Computed values

According to PBEsol, the wurtzite FeN(0001) surface (spin-restricted) has a surface energy of 1.40 J m-2.